First-principles data

| Compound | Case | Functional | Remark | Length of the new molybdenum–oxygen bond in the first reaction product [Å] | Mayer bond order of the new Mo-O bond in the first product | Hirshfeld partial charge on the Mo atom of the first product [e] |
|---|---|---|---|---|---|---|
| the gas-phase reaction Mo(N(CH3)2)4 + Si(OH)(NH2)3 → Mo(OSi(NH2)3)(N(CH3)2)3 + HN(CH3)2 | second reactant: a molecular model of a silanol on nitride; surface modeled: silicon nitride | ωB97X-D3(BJ) | the new group bends back onto the metal, which a surface may not allow | 1.98 | 0.66 | 0.70 |